r2SCAN+rVV10 gives In adatom on θ-TaN(0001) with 1 ML NH at the next N sites (without surface reaction) (remark: this method missed its lab check; the program warned about an electronic state; the slab's magnetism may be an artefact; an idealized termination) an adsorption energy relative to the isolated gas-phase atom (positive = exothermic) of 2.14 eV.
RPBE gives a single silver adatom on a bare RuAl(110) surface (without surface reaction) (remark: the same calculation in r2SCAN+rVV10 missed its lab check) an adsorption energy relative to the isolated gas-phase atom (positive = exothermic) of 2.00 eV.
HSE06+D3(BJ)//r2SCAN+rVV10 gives Re adatom/4H-SiC(0001):H (one H on each outermost Si) (with any surface reaction taken into account) (remark: the same calculation in r2SCAN+rVV10 missed its lab check; it reacts with the surface, and a lower structure may well be missing) an adsorption energy relative to the isolated gas-phase atom (positive = exothermic) of 2.92 eV.
PBEsol gives a single Nb adatom on Ir(111) (unreacted with the surface) (remark: the same calculation in r2SCAN+rVV10 missed its lab check; the program warned about an electronic state) an adsorption energy relative to the isolated gas-phase atom (positive = exothermic) of 7.79 eV.
r2SCAN+rVV10 predicts that an individual Zn atom on the (110) surface of Ta (without surface reaction) (remark: this method missed its lab check) has an adsorption energy relative to the isolated gas-phase atom (positive = exothermic) of 1.97 eV.
rev-vdW-DF2 gives a single W adatom on bare Si0.5Ge0.5(100), with buckled dimers (p(2×2)) (including any reaction with the surface) (remark: the same calculation in r2SCAN+rVV10 missed its lab check; may include a change of the surface itself; it reacts with the surface, and a lower structure may well be missing) an adsorption energy relative to the isolated gas-phase atom (positive = exothermic) of 5.85 eV.
r2SCAN+rVV10 predicts that a single Mg adatom on hydroxylated α-Al2O3(0001), with 15.3 bridging OH per nm² (unreacted with the surface) (remark: this method missed its lab check) has an adsorption energy relative to the isolated gas-phase atom (positive = exothermic) of 0.52 eV.
r2SCAN+rVV10 predicts that a single rhodium adatom on a bare InP(110) surface (with any surface reaction taken into account) (remark: this method missed its lab check; it reacts with the surface, and a lower structure may well be missing) has an adsorption energy relative to the isolated gas-phase atom (positive = exothermic) of 4.81 eV.
r2SCAN+rVV10 predicts that a single niobium adatom on a bare GaN(101̄0) surface (without surface reaction) (remark: this method missed its lab check; the intact adatom is only metastable) has an adsorption energy relative to the isolated gas-phase atom (positive = exothermic) of 4.76 eV.
PBEsol predicts that an individual palladium adatom on the surface of monolayer 1T-HfS₂ (without surface reaction) (remark: the same calculation in r2SCAN+rVV10 missed its lab check) has an adsorption energy relative to the isolated gas-phase atom (positive = exothermic) of 4.04 eV.
RPBE predicts that an isolated In adatom on Mo(110) with a 0.5 ML (2×1) overlayer of O occupying threefold hollow sites (without surface reaction) (remark: the same calculation in r2SCAN+rVV10 missed its lab check) has an adsorption energy relative to the isolated gas-phase atom (positive = exothermic) of 2.04 eV.
rev-vdW-DF2 predicts that an individual tungsten atom on otherwise adsorbate-free germanium (100) with rows of buckled dimers forming a p(2×2) structure (with any surface reaction taken into account) (remark: the same calculation in r2SCAN+rVV10 missed its lab check; may include a change of the surface itself; an atom lies within the surface; it reacts with the surface, and a lower structure may well be missing) has an adsorption energy relative to the isolated gas-phase atom (positive = exothermic) of 7.03 eV.
PBEsol gives an isolated Sn adatom on O-terminated TiN(111) (a full O monolayer in place of the next N layer) (without surface reaction) (remark: the same calculation in r2SCAN+rVV10 missed its lab check; the program warned about an electronic state; an idealized termination) an adsorption energy relative to the isolated gas-phase atom (positive = exothermic) of 3.19 eV.